DFT results

* H-covered Si(110), band of the Si-H stretch of SiH bonded to Ge and two Si (2 modes per cell) at the reacting site before the step H* + H* → H2(g) (at two bonded surface atoms (Si-H and Ge-H)), 1.3 nm² cell: rev-vdW-DF2 ⟨d⟩ of the stretching bonds 1.507 Å
* B-substituted SiGe (F-43m, 3.7% B occupancy on the Ge site, 8.7×10²⁰ cm⁻³), non-SOC calculation, ordered alloy host at its undoped r2SCAN lattice constants, periodic neutral impurity array: TASK on r²SCAN geometries (remark: not checked against measurements) theoretical undoped band-gap energy Eg0 1.105 eV
* low-density a-InGaZnO4 model with ρ = 5.53 g·cm⁻³, Ga atom (neighbours O at 1.83, 1.83 and 1.86 Å; H at 1.64 Å; nearest metal Zn at 3.09 Å; 1.64 Å from the defect) at an O vacancy holding two H (charge +2; as one H on metal and a hydroxyl; the missing O was bonded to 1 Ga and 2 Zn; nearest metals Ga at 2.1 Å, Zn at 2.2 Å, Zn at 2.5 Å, Zn at 3.3 Å and Ga at 3.9 Å): r²SCAN (remark: not checked against measurements; a learned potential made the glass; without the cell's charged background, about 0.2 eV higher per unit of positive charge; with the core hole its sign may differ) initial-state chemical shift of the Ga 1s binding energy from its mean in the defect-free film 0.12 eV, Ga 1s BE shift (initial state only, same atom, defective minus pristine) 0.79 eV
* amorphous SiO2 film surface with an areal OH density of 4.1/nm², reaction [C8H17O3P]H* + RuO4 → [C8H17O3P]ORuO2(OH)* at a full inhibitor layer of octylphosphonic acid (bound by OctPO3H2 + OH* → PC8H18O3* + H2O; 4.1 per nm²), less one molecule per cell,, in-plane cell area 1.45 nm², pressure of the gas 10 Pa: transition-state theory on rev-vdW-DF2//r²SCAN+rVV10 (remark: not checked against measurements; an unconfirmed saddle; one patch of a glass that a learned potential made; the reference layer relaxed to a lower form; the slab has a lower form; with estimated vibrations) log10(r_net / s⁻¹) per site at 150 °C, competing reactions neglected -8.2, log10(r_net / s⁻¹) per site at 250 °C, competing reactions neglected -6.5, log10(r_net / s⁻¹) per site at 350 °C, competing reactions neglected -6.2
* amorphous In-Zn-O with In:Zn = 1:1, O atom (bonded to 3 In and 1 Zn at 2.07 to 2.34 Å), defect-free, melt-quenched sample 4: LAK on r²SCAN geometries (remark: such values missed their lab check; a learned potential made the glass) electric quadrupole coupling constant C_Q of the O-17 nucleus 2.31 MHz
* NH3 on the pristine TiO2-terminated (001) surface of tetragonal SrTiO3, associative (non-dissociative) adsorption at 0.83 nm⁻²: r²SCAN+rVV10 (remark: the real surface's reconstruction is left out) adsorption energy, defined as E(adsorbate/surface) − E(surface) − E(free adsorbate) -1.23 eV
* aqueous In(OH)F(H2O)-OIn(OH)2(H2O) + HF + H3O⁺ reaction (In–O cleavage, In2O3 cluster model), 3 additional explicit water molecules, 1 M preassociated etchant, incoming ligand binds to the metal first: PBE0-D3(BJ)/SMD//B3LYP-D4 (remark: this method missed its lab check; the change with temperature is unreliable; the metal has fewer neighbors than in many solids, so may react far more easily than its film; the metal may hold too few waters; ωB97M-V's barriers on metals are below measured ones; forms with a further bridge, which can be much lower, were left out) log₁₀(k_TST/s⁻¹) per bond (80 °C, [preassociated etchant] = 1 M) 6.8
* B2 C1 Lu1 in Pbam, orthorhombic, r2SCAN-optimized geometry with lattice parameters c < a < b: r²SCAN resistivity–mean free path product for transport along a, constant-λ approximation 19.7 ×10⁻¹⁶ Ω m², resistivity–mean free path product for transport along b, constant-λ approximation 27.8 ×10⁻¹⁶ Ω m², ρ₀λ product along c (constant mean free path approximation) 12.8 ×10⁻¹⁶ Ω m², ρλ product (constant mean free path, from the direction-averaged conductivity) 18.2 ×10⁻¹⁶ Ω m²